DFT results

crystal; method; remark; barrier to pass through the sheet from its deepest site [eV]
single Y atom on free-standing monolayer 1H-TaS2 with a single Ta vacancy; RPBE on rev-vdW-DF2 geometries; "not checked against measurements; leaving the opening costs more"; 1.59